DFT results

With r2SCAN meta-GGA, we obtain for CdZnGeSe4 (#82) (uniaxially strained by +2.4% along [100]) (remark: without LO-TO splitting) a maximum zone-center phonon frequency (no LO-TO splitting) of 279 cm-1.

With r2SCAN meta-GGA, we obtain for ordered Hg0.2Mg0.8Se0.4Te0.6 (#160) a lowest Γ-point phonon frequency excluding acoustic modes (imaginary reported as negative) of 19.66 cm-1.